Calculated properties

bare CoSi2(111) slab whose topmost trilayer is Si–Co–Si, Sn atom (in Cl2Sn; bonded to 2 Cl, and to Co of the surface) of reacted SnCl4 (split into Cl2Sn (on Co and Si) and 2 × Cl (on Co and Si)), coverage 0.91 per nm² | PBEsol ΔSCF on r2SCAN+rVV10 geometries (remark: not checked against measurements; other products may be lower) | work-function-corrected Sn 3d5/2 binding energy shift vs. Sn with 4 bonded Cl neighbours in SnCl4 vapour (Φ of the adsorbate-free surface added) -3.74 eV